First-principles data

- A15 V$_{3}$Si (Pm$\bar{3}$n, no. 223): LDA (VWN) density of states within about 0.2 eV of the Fermi level 1.536 states/eV per atom
- orthorhombic NiCdBi$_{8}$ (C222, no. 21): LDA (VWN) density of states within about 0.2 eV of the Fermi level 0.549 states/eV per atom
- trigonal B$_{4}$N$_{3}$Sb (P3m1, no. 156): MS2 density of states within about 0.2 eV of the Fermi level 0.112 states/eV per atom
- Cu6AlGe (Pmm2), +2% biaxial strain in the (100) plane, other dimensions held: r2SCAN density of states within about 0.2 eV of the Fermi level 0.279 states/eV per atom, energy relative to the unstrained cell 9.586 meV/atom, mean in-plane stress, positive in tension 5.947 GPa
- orthorhombic Hf$_{2}$MoN$_{3}$ (Immm, no. 71), at 12 gigapascals: PBE+SOC density of states within about 0.2 eV of the Fermi level 0.347 states/eV per atom
- HfSnS4 (P-4m2), at 1.5 GPa: PBE density of states within about 0.2 eV of the Fermi level 0.111 states/eV per atom
- monoclinic VSnS$_{4}$ (C2/m, no. 12): r2SCAN density of states within about 0.2 eV of the Fermi level 0.473 states/eV per atom, spin polarisation near the Fermi level 75.41 %, largest spin moment on one atom 1.137 μB
- Al1 Bi3 Sc2 (#187), on the lattice of Sc2AlSb3: PW91 density of states within about 0.2 eV of the Fermi level 0.313 states/eV per atom